{"formula": "Hg2MgS4Zn", "sg": "No. 121", "xc": "PBEsol", "elastic Debye temperature [K]": 219.6}
{"formula": "C5Ta6", "sg": "No. 12", "xc": "PBEsol", "elastic Debye temperature [K]": 518.0}